DFT results

Na2NiCl4 (I41/amd, #141), treated as non-magnetic
functional: DFT (PBEsol)
computed energy band gap: 0.00 eV

NaCrNbO5 (C2/c, #15)
functional: r2SCAN meta-GGA
magnetization M: 0.25 μB per atom

VAl2 (P6/mmm, #191)
functional: revPBE
density of electronic states g(E) within roughly 0.2 eV on either side of the Fermi level: 0.978 states/eV per atom
average Fermi velocity: 2.285 10⁵ m/s

Cs4BiTaBr12 (P-3m1)
functional: DFT (PBE)
mass density: 4.069 g/cm³
mean nearest-neighbour distance: 2.922 Å
cell parameter a: 8.044 Å
c: 13.70 Å
average distance from the Br site to its first coordination shell: 2.712 Å

ScInGa2S6 (R3, #146)
functional: WC
ΔE_f: -0.96 eV per atom

TiSiC2 (P3m1, #156), P3m1 ordering, 12% unlike pairs
functional: HSE06 hybrid DFT
remark: doubtful: it includes the strain energy of another functional's geometry
total energy minus that of the P3m1 configuration in which 25% of pairs are unlike: -28.61 meV/atom

Ca3Ga (Fm-3m)
functional: r2SCAN+D4
density of electronic states g(E) within roughly 0.2 eV on either side of the Fermi level: 0.678 states/eV per atom
average Fermi velocity: 3.895 10⁵ m/s

C14 HfAl2, -0.8% isotropic strain within the (0001) plane
functional: DFT (PBE)
density of electronic states g(E) within roughly 0.4 eV on either side of the Fermi level: 0.349 states/eV per atom
strain energy: 2.053 meV/atom
mean in-plane stress (negative in compression): -2.276 GPa

La2ScTiO6 (Pm, #6)
functional: WC
density of electronic states g(E) within roughly 0.2 eV on either side of the Fermi level: 0.242 states/eV per atom
degree of spin polarisation around E_F: 89.90 %
maximum site-projected spin moment: 0.578 Bohr magnetons

TaGe (I-4m2, #119)
functional: r2SCAN+SOC
computed energy band gap: 0.00 eV

WMo3 (Cmmm, #65), uniaxial strain ∥ [010]: -1.5%
functional: DFT (PBEsol)
remark: doubtful
strain energy: 3.298 meV/atom

Ti3C2F (P-4m2, #115), under +3.38% shear between [100] and [001]
functional: PET-OMat-S (machine-learned potential)
strain energy: 1.219 meV/atom
τ: 1.289 GPa